DFT results

Al(CH3)3* dissociation into Al(CH3)2* and CH3* on F-precovered Mo(110) (7.1 F/nm²), lateral cell area: 1.12 nm² / rev-vdW-DF2 (remark: this method missed its lab check on clean surfaces' barriers; the layer rearranges into a higher form than its reference, and a lower one may exist; no saddle, as the path falls straight to the products) / energy of the proposed path's top above the adsorbed reactant: 0.06 eV / energy of the proposed path's top relative to the gas-phase reactant: -1.41 eV